Calculated properties

1. amorphous HfO₂ surface with an OH density of 6.7 nm⁻², reaction C6H5FN* + H* → FC6H4NH2 at a full inhibitor layer of FC6H4NH2 (bound by FC6H4NH2 + OH* → C6H5NF* + H2O; 3.3 per nm²), 1.19 nm² supercell: r²SCAN+rVV10 (remark: one patch of a glass that a learned potential made) H–N separation at the saddle point for the bond that forms 1.36 Å, O–H separation at the saddle point for the bond that breaks 1.24 Å, lower bound on the imaginary frequency along the reaction coordinate at the transition state 1264 1/cm
2. bare Cu(111), tetrakis(dimethylamido)hafnium adsorbed on a full inhibitor layer of butanoic acid (bound by nPrCOOH → C4H7O2* + ½ H2; 6.1 per nm²), 1.48 nm² cell: optB88-vdW//r²SCAN+rVV10 (remark: not checked against measurements) adsorption energy for molecular (undissociated) adsorption, negative if favourable -0.79 eV